Computed values

Calculations on hydrogen interstitial (H_i) in amorphous InGaZnO4 (charge state -1, H–Zn bonds 1.68 and 1.79 Å, H–In bond 2.16 Å, shortest H–O distance 2.40 Å) with r2SCAN (remark: a learned potential made the glass; this method's wavenumbers just missed their lab check) yield a highest harmonic wavenumber of H of 1464 cm-1 and a Bader charge of H of -0.47 e.